Computed values

Compound & Symmetry & Case & Theory & Remark & Result \\
\hline
pristine iridium (111) substrate & - & N atom (in C2H6N; bonded to 2 C, and to Ir of the surface) of reacted ZrCp(NMe2)3 (split into C9H17N2Zr (on Ir) and C2H6N (on Ir)), coverage 0.98 per nm² & r2SCAN+rVV10 & other products may be lower & d_min(N–C) 1.43 Å; max. N-C bond distance 1.44 Å; distance from adsorbate N to the bonded surface Ir atom 1.97 Å; height h above the top non-H atom of the adsorbate-free slab 2.1 Å \\
Li2AgAl & F-43m, #216 & averaged over orientations, single crystal with fully diffuse surfaces & r2SCAN + SOC + a Boltzmann size-effect model & not checked against measurements; its bulk resistivity comes from a calculation that missed its lab check & line resistivity at 295 K (5 nm CD, aspect ratio 1) 23.9 μΩ·cm; line resistivity at 295 K (10 nm CD, aspect ratio 1) 15.2 μΩ·cm; line resistivity at 295 K (20 nm CD, aspect ratio 1) 10.8 μΩ·cm; line resistivity at 295 K (50 nm CD, aspect ratio 1) 8.19 μΩ·cm \\
the reaction Rh(CO)* → Rh* + CO* on Al/Rh-terminated RhAl(110) & - & - & optB88-vdW//rev-vdW-DF2 & this method puts whole depositions too far uphill & energy of reaction with all species adsorbed separately 0.18 eV \\
amorphous WO3 with 4.1 OH per nm² (a model of tungsten's native oxide) & - & bis(ethylcyclopentadienyl)ruthenium adsorbed on a full inhibitor layer of butylphosphonic acid (bound by BuPO3H2 + OH* → PC4H10O3* + H2O; 1.4 per nm²), less one molecule per cell,, 1.46 nm² cell & transition-state theory on optB88-vdW//r2SCAN+rVV10 & not checked against measurements; one patch of a glass that a learned potential made; with estimated vibrations & Arrhenius Ea for molecular desorption at 250 °C 1.53 eV; decadic logarithm of the molecular desorption rate constant in s⁻¹ at 150 °C 0.0; decadic logarithm of the molecular desorption rate constant in s⁻¹ at 250 °C 3.5; decadic logarithm of the molecular desorption rate constant in s⁻¹ at 350 °C 5.8 \\
the gas-phase ion-pair formation e⁻ + WOBr4 → WBr4⁺ + O⁻ + e⁻ & - & - & CCSD(T)//ωB97X-D3(BJ) & not checked against measurements; some of this molecule's thresholds have a large triples correction & 0 K thermochemical threshold energy 12.39 eV \\
Co/Si-terminated CoSi(100) with one Co atom 3.0 Å below the surface replaced by Hf & - & - & rev-vdW-DF2 & this method missed its lab check on pure metals; the clean slab may be magnetic & substitution energy of Hf for Co relative to solid Hf and ferromagnetic bulk Co 1.58 eV \\
fluorine substituting for oxygen in amorphous indium gallium zinc oxide (In:Ga:Zn = 1:3:6) & - & at an O site originally bonded to Ga at 1.82 Å, Ga at 1.83 Å, Zn at 1.98 Å, Fermi level at the conduction band minimum, against ½F2 and ½O2 & HISS & a learned potential made the glass; not checked against measurements; one site in one model; the ion has left its site, so it's more like an interstitial near a neutral vacancy & charged-state formation energy (q = -1) 0.24 eV \\
(10-10)-oriented AlN whose outermost Al atoms each carry one NH2 and whose outermost N atoms each carry one H & - & Hf atom (in C6H18HfN3; bonded to 3 N, and to 2 N of the surface) of the adsorbed product of the step N-H* + Hf(NMe2)4 → N-Hf(NMe2)3* + HNMe2, coverage 1.08 per nm² & r2SCAN+rVV10 & the product may have lower forms & d_min(Hf–N) 2.04 Å; max. Hf-N bond distance 2.12 Å; shortest Hf–N_surf bond distance 2.09 Å; largest Hf(adsorbate)–N(surface) bond distance 2.40 Å; height h above the top non-H atom of the adsorbate-free slab 1.6 Å \\